Computed values

lone H atom on free-standing monolayer h-BN with a four-atom defect hole consisting of one B site and its three neighbouring sites by rev-vdW-DF2 on r2SCAN+rVV10 geometries (remark: r2SCAN+rVV10 missed the one such barrier measured; bonds of the sheet break open; partly strain, at r2SCAN+rVV10's lattice constant) => TS energy for crossing the sheet (free-atom reference) -1.48 eV, transition-state energy for passing through the sheet, relative to ½ H₂ 0.94 eV, transmission transition-state energy referenced to the adsorbed atom on the undefected layer -1.41 eV
high-Σ asymmetric grain boundary in fcc Ir (Σ75, 52.2°, planes (3 4̄ 0)/(2 1̄1 10)) with interstitial C, site 145 of 160, sorted from most to least stable with an ML potential, 0.9 solute atoms nm⁻² by RPBE (remark: not checked against measurements; it moved off that site as it relaxed) => E_seg relative to the most stable site in bulk Ir (negative if bound) -1.09 eV
surface reaction AlI₃* → AlI₂* + I* over η2-CuAl(001) (Al/Cu termination, b < c < a setting) by RPBE//rev-vdW-DF2 (remark: this method puts whole depositions too far uphill) => reaction energy at infinite separation of the adsorbed species 0.00 eV
amorphous Ga-Zn oxide (Ga:Zn = 1:1), Zn atom (bonded to 4 O; 3.65 Å from the defect) at an O vacancy holding two H (charge +2; as one H on metal and a hydroxyl; the missing O was bonded to 2 Ga and 1 Zn; nearest metals Ga at 1.7 Å, Ga at 1.9 Å, Zn at 2.3 Å, Zn at 2.7 Å and Ga at 3.4 Å) by DFT (r2SCAN) (remark: such values missed their lab check; a learned potential made the glass) => ⁶⁷Zn quadrupolar coupling constant C_Q 13.8 MHz, asymmetry parameter of the nuclear quadrupole interaction 0.57
near-interface hydrogen interstitial in HfO₂/SiO₂/strained Si₀.₇₅Ge₀.₂₅(001) (lattice-matched in plane to Si), 1.4 Å from the upper (001) face of Si₀.₇₅Ge₀.₂₅, interface 1, into amorphous SiO₂, bonded to 2 Si (charge +1) or 1 Si (charge -1) by DFT (r2SCAN) (remark: one site in one model; its rebonding leaves an atom further out short of a bond; its depth differs with its charge; the same calculation in HSE06 missed its lab check) => effective correlation energy U_eff at charge state 0 0.44 eV
a single Mo adatom at a B step (with a triangular microfacet) of Ag(111) by RPBE (remark: the adatom is metastable, as it's lower once it enters or rearranges the surface) => relative energy of the lower-edge step site (terrace = 0) -0.557 eV
O_i point defect near the interface of a-HfO₂ on a-InGaZnO₄, 0.0 Å deep into amorphous HfO₂ (interface 1), Q = +2 bonded to 2 O, Q = -2 bonded to 1 Ga + 1 Hf + 1 Zn by TASK (remark: one site in one model; the glass itself may hold the carrier; includes a wider rearrangement of the stack; the defect moves or rebonds away from this site; the same calculation in HSE06 missed its lab check) => Fermi level above the amorphous InGaZnO₄ VBM at which charge states +1 and 0 have equal formation energy 0.39 eV
gaseous MoCl4(OtBu), name: (tert-butoxo)tetrachloromolybdenum by G0W0@ωB97X-D3(BJ)//ωB97X-D3(BJ) (remark: not checked against measurements) => EB of occupied level 7 (numbered from the HOMO, degenerate levels grouped) 11.5 eV, EB of occupied level 8 (numbered from the HOMO, degenerate levels grouped) 12.2 eV, EB of occupied level 9 (numbered from the HOMO, degenerate levels grouped) 12.5 eV, EB of occupied level 10 (numbered from the HOMO, degenerate levels grouped) 13.2 eV, EB of occupied level 11 (numbered from the HOMO, degenerate levels grouped) 13.3 eV, EB of occupied level 12 (numbered from the HOMO, degenerate levels grouped) 13.7 eV
sapphire (Al₂O₃), Y_{Al}-Ca_{Al}, charge 0, spin 1/2, about C1 symmetry, nucleus: Al with 6 O at 1.81 to 1.98 Å, 1.96 Å from the atom with the most spin by PBEsol on HSE06 geometries (remark: the isotropic part lacks core polarization) => isotropic ²⁷Al HFCC -13.1 MHz, b(²⁷Al) = (A∥ − A_iso)/2 -0.52 MHz
amorphous phase of In-Ga-Zn-O with 1:4:1 cation stoichiometry, O atom (bonded to 2 Ga; 3.58 Å from the defect) at interstitial H (charge +1; as a hydroxyl; nearest metals Ga at 2.4 Å, In at 2.7 Å, Ga at 3.0 Å, Zn at 3.1 Å and Ga at 3.4 Å) by DFT (r2SCAN) (remark: not checked against measurements; a learned potential made the glass; without the cell's charged background, about 0.2 eV higher per unit of positive charge; with the core hole its sign may differ) => initial-state O 1s core-level shift (CLS) from the mean O binding energy in the defect-free film -0.32 eV, O 1s binding energy shift without final-state effects, relative to the same atom in the absence of the defect -0.20 eV
Ca interstitial in a-Al₃O₃N, mean over the most stable site of each cell by DFT (r2SCAN) (remark: not checked against measurements; a learned potential made the glass; a charge between them is left out, as it didn't stay on the guest) => charge-state transition level (2+/0) referenced to the VBM 2.79 eV
Al₃Hf (I4/mmm, tetragonal), free-standing (101) slab, 1.88 nm thick,, D0₂₂ structure, 21 atomic layers, Al-terminated on both faces with the cut 0.90 Å above the next Al layer, 300 K, current along [11̄1̄] by PBEsol + non-self-consistent spin-orbit coupling on rescaled r2SCAN geometries (remark: not checked against measurements; partly reconstructed from the ideal cut) => ballistic conductance per unit width 8.87 G₀/nm, specific ballistic conductance Gb/A 0.366 ×10¹⁵ S/m², (G_bal/A)/(G_bal/A)_bulk 0.763, (σ/τ)/(σ/τ)_bulk at equal constant τ 0.611
bare (110)-oriented NiAl surface, ordered monolayer of the alcohol C18H38O (R-OH → RO* + ½ H2, R = octadecyl), grafting density 3.46 molecules/nm², 2 per simulation cell by r2SCAN+rVV10 on rev-vdW-DF2 geometries (remark: this kind of calculation missed its lab check; such changes were mostly too negative) => overlayer-induced change in work function ΔW -1.87 eV
the third transition state in the aqueous cleavage of the Si-Si bond of SiH3-SiH3 (a cluster model of silicon) by OH⁻, 1 further explicit water, etchant at 1 mol/L, associative path; at this point: H transfer by ωB97M-V/SMD//B3LYP-D4 => intrinsic atomic orbital partial charge on the central silicon atom 1.01 e, IAO partial charge of the leaving silicon atom -0.05 e
unsaturated bond on a Si atom bonded to three other Si atoms, close to the interface of Al₂O₃ on Si(001), 0.5 Å into the Si from interface 2, the lower (001) face of Si against Al2O3, total charge 0, reaction: among the atoms of Si• + HCl, a step that breaks O-H by r2SCAN+rVV10 (remark: one path at one site in one model; the start was held apart, and is no minimum; the start differs between HSE06 and r2SCAN; not checked against measurements) => energy of the initial state with respect to the neutral dangling bond plus free HCl -0.21 eV
short-circuited Ru(0001)/Pca2_1-ZrO₂(111)/Ru(0001) heterostructure, 6 cation planes thick, hcp Ru strained to fit the film, abrupt single-domain model, polarization counted from cubic fluorite, with 1/2 O added for each outermost cation at its top interface by LDA on r2SCAN+rVV10 geometries (remark: not checked against measurements; such voltages were far off in lab checks, mostly with the wrong sign) => internal bias voltage at zero displacement field (top minus bottom electron barrier height) 0.30 V
CH₂CHCH₂ on the Al/Co-terminated (110) surface of CoAl at an initial AlCl coverage of 6.6 nm⁻², 0.91 nm² of surface per periodic cell by r2SCAN+rVV10//rev-vdW-DF2 (remark: the same calculation in rev-vdW-DF2 missed its lab check on clean surfaces; an adsorbed state may be short-lived; the slab's lower magnetic state isn't used) => E_f (vs. CH₄(g), H₂(g)) 3.75 eV, change in adsorbate binding energy from the clean surface (positive = weakened, negative = strengthened) 1.61 eV
one Pt adatom at the triangular-microfaceted B step of the Ti(0001) surface by r2SCAN+rVV10 (remark: this method missed its lab check on metal adatoms) => adsorption energy at the step foot, relative to the free atom (negative = bound) -7.913 eV
isolated slab with 6 metal-atom layers built from bulk non-polar Pbcn ZrO₂ in the (010) orientation, H₂O adsorbed on both surfaces at 2 per 26 Å² each, indexed to lattice parameters 5.0, 5.6 and 5.2 Å by PBEsol on r2SCAN+rVV10 geometries (remark: not checked against measurements) => bulk energy of the parent phase with respect to monoclinic P21/c bulk 159.5 meV per cation
O₂ as a molecular interstitial in an amorphous oxide with cation composition In:Ga = 1:5, adjacent to a void, where the 0 charge state is a spin-triplet O₂ molecule with one O coordinated to In at 2.55 Å and the other to no cation by hybrid DFT (HSE06) (remark: a learned potential made the glass; not checked against measurements, and a related check on crystals missed; one site in one model; includes a lasting rearrangement of the glass) => defect correlation energy U_eff 0.43 eV
the reaction Si2Cl6* → 2 SiCl3* on Si-terminated Mo3Si(110) precovered with 3.0 PF3 per nm², 1.35 nm² cell by optB88-vdW//rev-vdW-DF2 (remark: the same calculation in rev-vdW-DF2 missed its lab check on clean surfaces' barriers; the layer rearranges into a higher form than its reference, and a lower one may exist; only an estimate, as no saddle converged) => intrinsic activation energy of the surface step, from the adsorbed reactant 0.69 eV
a-HfO₂ (6.7 OH/nm²), O atom (in C4H10O3P; bonded to H and P; donating an H bond to O) of reacted BuPO3H2 (split into C4H10O3P (on Hf) and H (on O)), adsorption density 0.42 nm⁻² by r2SCAN on r2SCAN+rVV10 geometries (remark: one small patch, and a learned potential made the glass; other products may be lower) => net Bader charge of the oxygen atom in the ground state -1.49 e, QTAIM charge of O in the presence of the core hole, including the hole's charge -0.86 e, increase in the adsorbate's Bader electron population with the core hole (an overestimate of the charge transfer) 0.19
zinc-blende AsGa, Fe_{Ga}, most stable geometry for each charge state by hybrid DFT (HSE06) => one third of the trace of the isotropic elastic dipole tensor, Tr(P)/3, in the 0 charge state (positive if the defect expands the lattice) -0.1 eV
first activated complex in the wet etching of the Si-N bond of silicon nitride cluster Si(NH₂)(OH)₂-NH₂ by HF₂⁻ with NH₄⁺ in water, 3 further explicit waters, etchant at 1 mol/L, its parts already together, associative path; at this point: Si-F forms by ωB97M-V/SMD//B3LYP-D4 => Wiberg bond order (WBO) of the silicon–nitrogen bond to the leaving group 0.51, intrinsic atomic orbital partial charge on the central silicon atom 1.85 e, IAO partial charge of the leaving nitrogen atom -0.79 e, Si-F Wiberg bond order (forming bond) 0.14